Calculated properties

The (110) surface of MgNi2Ga (Fm-3m) (8.3 Å film) was studied in DFT (PBEsol), where its surface formation energy equals 1.34 J/m2. the (001) B4Fe2Mo surface (#71) (6.3 Å film) was studied in SevenNet-0 (machine-learned potential), where its surface formation energy equals 2.56 J/m2. Within PET-OMAD-S+D3(BJ) (machine-learned potential), the (11-20) AlGa4Sb5 surface (#160) (4.3 Å film) is found to have a surface formation energy of 0.71 J/m2. Within PET-OMat-S (machine-learned potential), the (010) PdSi6Sr2Zn surface (#8) (6.6 Å film) is found to have a surface formation energy of 0.62 J/m2. The (010) surface of Hg2ZnTe3 (Imm2) (20.6 Å film) was studied in DFT (PBE), where its surface formation energy equals 0.12 J/m2. Within DFT-LDA, the (100) surface of TlGaSe2 (I4/mcm) (15.6 Å film) is found to have a surface formation energy of 0.28 J/m2. the (0001) GaInO3 surface (#148) (18.8 Å film) was studied in SevenNet-l3i5+D3(BJ) (machine-learned potential), where its surface formation energy equals 1.31 J/m2. Within DFT (PBE), the (100) AgInTe2 surface (#113) (7.3 Å film) is found to have a surface formation energy of 0.00 J/m2. the (111) L12 AuPd3 surface (6.8 Å film) was studied in PET-OMat-S (machine-learned potential), where its surface formation energy equals 1.21 J/m2. In experiments on Cu (fcc, Fm-3m), the mean surface energy is 1.7 J/m². Within MACE-MPA-0 (machine-learned potential), the (111) face-centered cubic Cu surface (8.4 Å film) is found to have a surface formation energy of 1.22 J/m2. Within DFT (PBEsol), the (100) CaNi2Si2 surface (#139) (7.9 Å film) is found to have a surface formation energy of 1.56 J/m2. Within DFT (PBE), the (11-20) surface of TaNbC2 (P-6m2) (7.4 Å film) (remark: doubtful: it includes the strain energy of another functional's geometry) is found to have a surface formation energy of 2.39 J/m2. The (010) surface of Bi2Sb2STe5 (Cm) (8.5 Å film) was studied in r2SCAN meta-GGA (remark: doubtful: it includes the strain energy of another functional's geometry), where its surface formation energy equals 0.21 J/m2. Within RPBE, the (110) B2 ClCs surface (14.1 Å film) (remark: doubtful: it includes the strain energy of another functional's geometry) is found to have a surface formation energy of 0.07 J/m2. the (111) vacancy-ordered double perovskite Cs2I6Te surface (20.1 Å film) was studied in SCAN (remark: doubtful: it includes the strain energy of another functional's geometry), where its surface formation energy equals 0.07 J/m2. the (110) zinc-blende CdTe surface (#216) (9.2 Å film) was studied in revPBE+D3 (remark: doubtful: it includes the strain energy of another functional's geometry), where its surface formation energy equals 0.40 J/m2. the (001) aragonite-type CO3Sr surface (12.7 Å film) was studied in r2SCAN meta-GGA (remark: doubtful: it includes the strain energy of another functional's geometry), where its surface formation energy equals 0.66 J/m2. the (11-20) Al3AsIn2Sb4 surface (#160) (6.7 Å film) was studied in MACE-MPA-0 (machine-learned potential), where its surface formation energy equals 0.40 J/m2. Within DFT (PBE), the (11-20) surface of AgAl (P-6m2) (6.0 Å film) is found to have a surface formation energy of 0.80 J/m2. When CZr (Fm-3m) is measured, the mean surface energy is 0.9 J/m². Within DFT (PBE), the (001) rock-salt CZr surface (14.0 Å film) (remark: doubtful: it includes the strain energy of another functional's geometry) is found to have a surface formation energy of 1.55 J/m2. Within PET-OMat-S+D3(BJ) (machine-learned potential), the (100) Cl5K4Na surface (#12) (19.1 Å film) is found to have a surface formation energy of 0.47 J/m2. Experimentally, W (Im-3m) has a mean surface energy of 2.9 J/m² (crystal-vapour). Within DFT (PBEsol), the (110) W surface (#229) (6.7 Å film) is found to have a surface formation energy of 3.68 J/m2. Measurements on ZrO2 (monoclinic, P21/c) find a mean surface energy of 3.4 J/m² (surface enthalpy, anhydrous surface, averaged over facets, calorimetry on nanoparticles). The (010) surface of monoclinic ZrO2 (P21/c) (7.8 Å film) was studied in r2SCAN meta-GGA, where its surface formation energy equals 2.59 J/m2. the (100) MoSi4W surface (#12) (11.7 Å film) was studied in DFT (PBEsol), where its surface formation energy equals 2.73 J/m2. the (010) MoTaW surface (#65) (13.5 Å film) was studied in EAM (force field), where its surface formation energy equals 2.29 J/m2. the (10-10) FeNi surface (#166) (4.3 Å film) was studied in DFT-LDA (remark: doubtful: it includes the strain energy of another functional's geometry), where its surface formation energy equals 3.15 J/m2. the (100) GeNi2SiTi2 surface (#31) (5.6 Å film) was studied in MACE-MPA-0 (machine-learned potential), where its surface formation energy equals 2.21 J/m2. the (100) GeO8Sn2Zn2 surface (#12) (10.4 Å film) was studied in MACE-MPA-0 (machine-learned potential), where its surface formation energy equals 0.26 J/m2. Experimentally, N4Si3 (phase not stated) has a mean surface energy of 1.8 J/m² (clean powder). the (0001) β-N4Si3 surface (7.3 Å film) was studied in r2SCAN meta-GGA (remark: doubtful: it includes the strain energy of another functional's geometry), where its surface formation energy equals 3.01 J/m2. The (010) surface of Ta3NbC4 (C2/m) (4.7 Å film) was studied in r2SCAN meta-GGA, where its surface formation energy equals 3.53 J/m2. Within r2SCAN meta-GGA, the (11-20) As2AuBa2Pt surface (#187) (8.9 Å film) (remark: doubtful: it includes the strain energy of another functional's geometry) is found to have a surface formation energy of 0.74 J/m2. The (010) surface of In2GaP2As (Imm2) (6.2 Å film) was studied in PET-OMAD-S (machine-learned potential), where its surface formation energy equals 0.71 J/m2.